## La-Zn-Ga compound La$_4$Zn$_2$Ga (space group #166)
r²SCAN results
plasma frequency: 2.53 eV
rms band velocity at the Fermi level: 2.93 ×10⁵ m/s
resistivity–mean free path product (ρλ): 24.3 ×10⁻¹⁶ Ω m²
smallest intraband plasma frequency: 2.36 eV
largest intraband plasma frequency: 2.61 eV
figure of merit ρλ along the optimal transport axis: 22.7 ×10⁻¹⁶ Ω m²

## Cu2MgSiTe3S (space group Cm, #8)
r2SCAN+rVV10 results
electron DOS mass m$_{de}$: 0.45 m_0
effective density of states for electrons at T = 300 K: 7.6e+18 cm⁻³
energy separation between the two lowest conduction bands: 0.38 eV
effective hole mass: 0.58 m_0
hole DOS effective mass: 0.93 m_0
effective density of states for holes at T = 300 K: 2.2e+19 cm⁻³